First-principles data

compound	symmetry	functional	result
LiScSeS	R3m	DFT (r2SCAN)	electron effective mass m_n* (density of states) 1.7 m0; effective DOS N_c (T = 300 K) 5.4e+19 cm^-3; energy separation to the next conduction band 1.70 eV; hole eff. mass 0.62 m0; m_h* (DOS) 1.6 m0; valence-band effective DOS at 300 K 5e+19 cm^-3
RbAgCeCl₆	P3̄1c, no. 163	r2SCAN+rVV10	electron effective mass m_n* (density of states) 41 m0; effective DOS N_c (T = 300 K) 6.6e+21 cm^-3; energy separation to the next conduction band 0.00 eV; hole eff. mass 33 m0; m_h* (DOS) 20 m0; valence-band effective DOS at 300 K 2.2e+21 cm^-3
K₂ZnGeTe₄	I4̄2m, no. 121	r2SCAN+rVV10	electron effective mass m_n* (density of states) 0.31 m0; effective DOS N_c (T = 300 K) 4.3e+18 cm^-3; energy separation to the next conduction band 2.76 eV; hole eff. mass 0.65 m0; m_h* (DOS) 2.0 m0; valence-band effective DOS at 300 K 7.1e+19 cm^-3
NaFe₃(SO₄)₂(OH)₆	C2, no. 5	r2SCAN+U	electron effective mass m_n* (density of states) 19 m0; effective DOS N_c (T = 300 K) 2.1e+21 cm^-3; energy difference from the first conduction band to the next with the same spin 0.00 eV; hole eff. mass 7.0 m0; m_h* (DOS) 6.9 m0; valence-band effective DOS at 300 K 4.5e+20 cm^-3